We ran r²SCAN+U on CaCo₃V₄O₁₂ (P1) (remark: the magnetic order is undecided) and found that its max. atomic moment is 2.55 μ_B, its saturation magnetisation μ_0M_s is 0.00 T and its energetic preference for ferromagnetism over the lowest-lying alternative ordering is -2 meV per magnetic atom. We ran r²SCAN+U on Ni₂Al₂O₂(AsO₃)(AsO₄) (P1̄) and found that its max. atomic moment is 1.71 μ_B, its saturation magnetisation μ_0M_s is 0.00 T and its energetic preference for ferromagnetism over the lowest-lying alternative ordering is -4 meV per magnetic atom. We ran r²SCAN on Ni₅Ga₂C (Cmm2) (remark: the magnetic order is undecided) and found that its max. atomic moment is 0.16 μ_B, its saturation magnetisation μ_0M_s is 0.02 T, its absolute spin polarisation at the Fermi level is 4 % and its energetic preference for ferromagnetism over the lowest-lying alternative ordering is 0.0 meV per magnetic atom. When La₆NiW₂O₁₃Cl₅ (P1̄) is calculated with r²SCAN+rVV10 (remark: the magnetic order is undecided), the max. atomic moment is 0.86 μ_B, the saturation magnetisation μ_0M_s is 0.03 T and the energetic preference for ferromagnetism over the lowest-lying alternative ordering is 0.0 meV per magnetic atom. We ran r²SCAN on ThMn12-type DyTiFe₁₁ (Imm2) (remark: 4f moments left out) and found that its max. atomic moment is 2.90 μ_B, its saturation magnetisation μ_0M_s is 1.71 T and its absolute spin polarisation at the Fermi level is 46 %. Experimentally, DyTiFe11 (phase not stated) has a saturation moment per atom of 0.7 μB (4.2 K). When Mn₂Sb (Cmcm) is calculated with r²SCAN, the max. atomic moment is 4.02 μ_B, the saturation magnetisation μ_0M_s is 0.01 T, the absolute spin polarisation at the Fermi level is 3 % and the energetic preference for ferromagnetism over the lowest-lying alternative ordering is -76 meV per magnetic atom. In experiments on Mn2Sb (Cu2Sb type, P4/nmm), the ordered moment is 2.13 μB (for Mn, site M(I)). In experiments on Mn2Sb (tetragonal Fe2As type, P4/nmm), the saturation magnetisation is 0.29 T (298 K). When V₅Mn₂Ru (P4/mmm) is calculated with r²SCAN, the max. atomic moment is 2.26 μ_B, the saturation magnetisation μ_0M_s is 0.07 T and the absolute spin polarisation at the Fermi level is 45 %. When Ba₈Fe₃GaS₁₆ (Pm) is calculated with r²SCAN+rVV10 (remark: the magnetic order is undecided), the max. atomic moment is 3.24 μ_B, the saturation magnetisation μ_0M_s is 0.07 T, the absolute spin polarisation at the Fermi level is 22 % and the energetic preference for ferromagnetism over the lowest-lying alternative ordering is -20 meV per magnetic atom. We ran r²SCAN+rVV10 on Ba₂Y₂Bi₃ (R3̄m) (remark: the magnetic order is undecided) and found that its max. atomic moment is 0.06 μ_B, its saturation magnetisation μ_0M_s is 0.04 T and its absolute spin polarisation at the Fermi level is 18 %. We ran r²SCAN on LiSr₂IrO₆ (Cmc2₁) and found that its max. atomic moment is 0.75 μ_B, its saturation magnetisation μ_0M_s is 0.19 T and its energetic preference for ferromagnetism over the lowest-lying alternative ordering is 5 meV per magnetic atom. When FeCo₄Al (C2/m) is calculated with r²SCAN, the max. atomic moment is 2.99 μ_B, the saturation magnetisation μ_0M_s is 1.64 T, the absolute spin polarisation at the Fermi level is 60 % and the energetic preference for ferromagnetism over the lowest-lying alternative ordering is 59 meV per magnetic atom. We ran r²SCAN on CoPtGe₂ (Pmn2₁) and found that its max. atomic moment is 0.82 μ_B, its saturation magnetisation μ_0M_s is 0.00 T, its absolute spin polarisation at the Fermi level is 0.00 % and its energetic preference for ferromagnetism over the lowest-lying alternative ordering is -19 meV per magnetic atom. When Ba₁₆BeV₇F₄₈ (P1̄) is calculated with r²SCAN+U (remark: the magnetic order is undecided), the max. atomic moment is 2.22 μ_B, the saturation magnetisation μ_0M_s is 0.03 T and the energetic preference for ferromagnetism over the lowest-lying alternative ordering is 0.0 meV per magnetic atom. We ran r²SCAN on SrNbF₆ (R3̄m) (remark: the magnetic order is undecided) and found that its max. atomic moment is 0.49 μ_B, its saturation magnetisation μ_0M_s is 0.07 T and its energetic preference for ferromagnetism over the lowest-lying alternative ordering is 0.0 meV per magnetic atom. We ran r²SCAN on CaSc₃SiAs (P4/nmm) (remark: the magnetic order is undecided) and found that its max. atomic moment is 0.32 μ_B, its saturation magnetisation μ_0M_s is 0.12 T, its absolute spin polarisation at the Fermi level is 42 % and its energetic preference for ferromagnetism over the lowest-lying alternative ordering is 0.0 meV per magnetic atom. When Ag8Al7TcF32 (P-1) is calculated with r²SCAN, the max. atomic moment is 2.34 μ_B and the saturation magnetisation μ_0M_s is 0.08 T. When 3R-NbSe₂ is calculated with r²SCAN+rVV10 (remark: the magnetic order is undecided), the max. atomic moment is 0.54 μ_B, the saturation magnetisation μ_0M_s is 0.15 T, the absolute spin polarisation at the Fermi level is 70 % and the energetic preference for ferromagnetism over the lowest-lying alternative ordering is 1 meV per magnetic atom. When NaV2Mo2O8(AsO4) (P-1) is calculated with r²SCAN+rVV10, the max. atomic moment is 1.40 μ_B, the saturation magnetisation μ_0M_s is 0.00 T and the energetic preference for ferromagnetism over the lowest-lying alternative ordering is -12 meV per magnetic atom. We ran r²SCAN+U+rVV10 on NiMo2O7 (P2/c) and found that its max. atomic moment is 1.68 μ_B, its saturation magnetisation μ_0M_s is 0.00 T and its energetic preference for ferromagnetism over the lowest-lying alternative ordering is -8 meV per magnetic atom. When KTl₃Cr₂V₂Cl₁₀F₂ (P1) is calculated with r²SCAN, the max. atomic moment is 3.06 μ_B, the saturation magnetisation μ_0M_s is 0.00 T and the energetic preference for ferromagnetism over the lowest-lying alternative ordering is -9 meV per magnetic atom. We ran r²SCAN on Y3RuO7 (C2221) and found that its max. atomic moment is 1.56 μ_B, its saturation magnetisation μ_0M_s is 0.00 T and its energetic preference for ferromagnetism over the lowest-lying alternative ordering is -15 meV per magnetic atom. We ran r²SCAN on Fe₅Te₄ (I4/m) and found that its max. atomic moment is 2.93 μ_B, its saturation magnetisation μ_0M_s is 0.00 T, its absolute spin polarisation at the Fermi level is 0.00 % and its energetic preference for ferromagnetism over the lowest-lying alternative ordering is -9 meV per magnetic atom. We ran r²SCAN+U+rVV10 on Fe6O7 (C2) and found that its max. atomic moment is 3.63 μ_B, its saturation magnetisation μ_0M_s is 0.00 T and its energetic preference for ferromagnetism over the lowest-lying alternative ordering is -91.6 meV per magnetic atom. We ran r²SCAN on CrNbO₄ (P4̄2₁m) and found that its max. atomic moment is 2.40 μ_B, its saturation magnetisation μ_0M_s is 0.00 T and its energetic preference for ferromagnetism over the lowest-lying alternative ordering is -2 meV per magnetic atom.